Simulation summary

[HSE06] intermetallic Ru4Pt3 (1 1 0) surface in I4/mmm, film 5.7 angstroms in thickness (remark: doubtful: it includes the strain energy of another functional's geometry): surface energy = 2.92 J/m2
[HSEsol+SOC] intermetallic MgLa2Co2 (1 0 0) surface in P4/mbm, film 10.9 angstroms in thickness (remark: doubtful: it includes the strain energy of another functional's geometry): surface energy = 0.68 J/m2
[PET-OMat-S (machine-learned potential)] thallium cobalt bismuth chloride TlCoBiCl6 in P312, (11-20) slab, film 13.4 angstroms in thickness: surface energy = 0.09 J/m2
[HSE06] CaAg2GeSi in I4mm, (100) surface, 8.5 Å film (remark: doubtful: it includes the strain energy of another functional's geometry): surface energy = 1.01 J/m2
[LDA] strontium gold arsenide SrAuAs in I41md, (1 1 0) slab, film 4.6 angstroms in thickness (remark: doubtful: it includes the strain energy of another functional's geometry): surface energy = 0.79 J/m2
[vdW-DF2] CrRu2 in Pnma, (010) surface, 8.0 Å film (remark: doubtful: it includes the strain energy of another functional's geometry): surface energy = 2.10 J/m2
[r²SCAN] bismuth gallium oxide Bi3GaO6 in P21/c, (0 0 1) slab, film 12.2 angstroms in thickness (remark: doubtful: the cells may differ in a second way, such as a distortion that only some of them made, so their differences needn't come from the stated change): surface energy = 0.61 J/m2
[r2SCAN+rVV10] intermetallic WCo2Al (1 1 0) surface in P4/mmm, film 7.6 angstroms in thickness: surface energy = 3.37 J/m2
[HSE06] intermetallic TaIr2Cu (1 0 0) surface in I4/mmm, film 4.0 angstroms in thickness (remark: doubtful: it includes the strain energy of another functional's geometry): surface energy = 2.92 J/m2
[GGA-PBEsol] yttrium tungsten nitride YWN3 in C2/m, (0 1 0) slab, film 3.6 angstroms in thickness: surface energy = 1.18 J/m2
[r2SCAN+rVV10] CoAsTe (0 0 1) surface in P213, film 5.9 angstroms in thickness: surface energy = 1.02 J/m2
[HSE06] Zr4C2SbS (11-20) surface in P-6m2, film 6.8 angstroms in thickness (remark: doubtful: it includes the strain energy of another functional's geometry): surface energy = 2.05 J/m2
[HSE06] Cs2NiBr5 in I4mm, (100) surface, 11.3 Å film (remark: doubtful: it includes the strain energy of another functional's geometry): surface energy = 0.10 J/m2
[GGA-PBEsol] intermetallic Sc3Zr (1 1 0) surface in P4/mmm, film 6.8 angstroms in thickness: surface energy = 1.36 J/m2
[N12] ordered Hf0.5Zr0.5As0.5P0.5 (11-20) surface in R3m, film 3.7 angstroms in thickness: surface energy = 1.68 J/m2
[BLYP] Ti4SbN2S (11-20) surface in P-6m2, film 7.9 angstroms in thickness (remark: doubtful: it includes the strain energy of another functional's geometry): surface energy = 1.08 J/m2
[PET-OMAD-S (machine-learned potential)] ordered Ga0.2Al0.8P0.2As0.8 (0 1 0) surface in Cm, film 4.0 angstroms in thickness: surface energy = 0.68 J/m2
[LDA] HfS in I41md, (110) surface, 8.3 Å film (remark: doubtful: it includes the strain energy of another functional's geometry): surface energy = 2.11 J/m2
[HSE06] calcium platinum phosphide CaPt3P in I4mm, (1 0 0) slab, film 6.0 angstroms in thickness (remark: doubtful: it includes the strain energy of another functional's geometry): surface energy = 1.21 J/m2
[HSE06] hexagonal USi2 (11-20) surface, film 4.0 angstroms in thickness (remark: doubtful: it includes the strain energy of another functional's geometry): surface energy = 1.02 J/m2
[HSE06] intermetallic Ti2NiAl3 (10-10) surface in P63/mmc, film 8.8 angstroms in thickness (remark: doubtful: it includes the strain energy of another functional's geometry): surface energy = 1.83 J/m2
[PET-OMat-S (machine-learned potential)] MgHf2Pt4Zn in R-3m, (10-10) surface, 3.9 Å film: surface energy = 1.48 J/m2
[HSE06] aluminum niobium oxide AlNbO4 in P2/c, (0 0 1) slab, film 12.2 angstroms in thickness: surface energy = 1.44 J/m2
[GGA-PBEsol] uranium rhodium carbide U2RhC2 in I4/mmm, (0 0 1) slab, film 6.2 angstroms in thickness: surface energy = 2.26 J/m2